Computed values

r2SCAN with HSE06 band edges run on HZO (Cmmm, no. 65), rhenium atom occupying a zirconium lattice site (remark: spin-orbit coupling matters here, and is left out; less sure for a partly filled d or f shell; the host's gap may be too narrow) finished: triple donor level (3+/2+) above Ev = 1.70 eV, triple donor level (3+/2+) below Ec = 3.59 eV, double donor level (2+/+) above Ev = 2.17 eV, double donor level (2+/+) below Ec = 3.12 eV, donor level (+/0) above Ev = 2.48 eV, donor ionization energy (+/0) = 2.82 eV
TASK on r2SCAN geometries run on Zn2SnO4 (P4122) with H on 6.25% of the O sites (3.1×10²¹ cm⁻³), periodic array of neutral dopants, site beside 3 Zn and 1 Sn, at the undoped r2SCAN lattice, site symmetry 1, no spin-orbit coupling (remark: not checked against measurements; its carriers are neither clearly free nor bound) finished: calculated doping-induced change in the separation of the host-like conduction and valence band edges = 0.399 eV